At the r²SCAN+DMFT at 600 K with a fixed double counting level, orthorhombic B4Co7Zn (space group #25) shows a relative change in ρ at one-tenth of the assumed scattering rate of 29 % and a κ<sub>e</sub>(600 K) from paramagnetic DMFT of 12.6 W/(m K).
At the hybrid DFT (HSE06) level, GaAl2F7 (space group Pmc21) shows a computed minimum direct band gap of 1.66 eV.
According to Boltzmann equation in PET-MAD, on a structure that the potential relaxed and DFT didn't, with Ga's mass set to 27, ordered Ga<sub>0.75</sub>Al<sub>1.25</sub>O<sub>3</sub> (space group Cm, monoclinic) (temperature: 300, mass of: Ga, mass: 27.0) has an average lattice thermal conductivity at 300 K from the Boltzmann transport equation (machine-learned potential, mass of one element changed) of 23.62 W/(m K), a largest principal value of the MLIP-BTE lattice thermal conductivity tensor at 300 K after mass substitution on one element of 32.88 W/(m K), a lowest directional κ<sub>L</sub> at 300 K from the phonon Boltzmann transport equation using a machine-learning interatomic potential, with one element's mass modified of 14.14 W/(m K), a κ<sub>lat</sub> anisotropy (max/min) at 300 K from the phonon BTE using an ML potential, with mass substitution on one element of 2.32, an isotopically pure κ<sub>lat</sub> at 300 K (orientational average, phonon BTE, machine-learned force field, mass substitution on one element) of 23.71 W/(m K) and a mean relative phonon linewidth at 300 K (BTE, machine-learning potential, one element's mass changed) of 0.87 %.
According to r²SCAN's bands fitted to HSE06's (with spin-orbit coupling), HgZnSe2 (space group Pna21) (temperature: 900, bands: hse06, carriers: electrons, doping: 19) has a band gap used in the calculation (HSE06 with spin-orbit coupling) of 0.93 eV.